Simulation summary

[DFT-HSE06] monoclinic Hf2Zr2N3 in C2/m, (1 1 0) face, thickness t = 9.2 Å: calculated VBM–CBM gap = 0.0 eV
[BLYP] Hg3Zn4Te7 in P1, B substituting for Zn (site 2 of 4), 1 in 8: calculated energy gap between occupied and unoccupied states = 0.000 eV